Q: What does RPBE//r2SCAN+rVV10 give for the etch step (*NH)2(*O)SiF + HF(g) + NH3(g) → (*NH)2SiF2 + *OH + NH3(g) (HF breaking the Si-O back bond, with NH3 as the proton's relay) on amorphous Si2N2O surface bearing 1.7 NH2 groups, 3.4 OH groups and 3.4 NH groups per square nanometer (at the Si that starts bonded to F at 1.59, O at 1.64, N at 1.69 and N at 1.71 Å, whose 1.64 Å bond breaks, 1.18 nm² cell) (remark: not checked against measurements; a proton is already shared or passed in the adsorbed state; one patch of a glass that a learned potential made; one site of one small amorphous model; the surface is metastable, as it has a lower form)?
A: The co-adsorption energy of the two reactant molecules (negative if bound) is -0.84 eV.

Q: What does r2SCAN+rVV10 give for an isolated Si atom on a single WSe2 layer (remark: not checked against measurements)?
A: The Ead, free-atom reference (negative for exothermic adsorption) is -1.195 eV.

Task: estimate the rev-vdW-DF2 result for the band of the O-H stretch of hydrogen-bonded OH bonded to Si (2 modes per cell) at the reacting site before the step Hf-O-H* + ZnEt2 → Hf-O-ZnEt* + C2H6 (earlier: HfCl4 binds at O-H and loses Cl as HCl, then H2O replaces the grafted group's Cl with OH, releasing HCl (three times)) on (101)-oriented alpha-cristobalite SiO2 with 4.9 Q3 Si-OH surface sites per nm² (1.6 nm² cell) (remark: such values missed their lab check in r2SCAN+rVV10).
Answer: harmonic band position averaged over modes with intensities as weights 3206 cm^-1

Q: What does HSE06 (relaxed in HSE06) give for H interstitial in amorphous In-Ga-Zn-O (In:Ga:Zn = 4:1:1) (mean over samples, Fermi level at the conduction band minimum, against ½H2) (remark: a learned potential made the glass; the activation energy is too high, to judge by measurements)?
A: The formation plus migration energy for long-range diffusion, from the lowest-energy site, charge state +1 is -0.06 eV.